Calculated properties

RPBE gives a single Pt adatom on Cu(110) under 1.5% of biaxial tension (remark: the same calculation in r2SCAN+rVV10 missed its lab check on metal adatoms) an adsorption energy from the free atom (negative if bound) of -4.736 eV.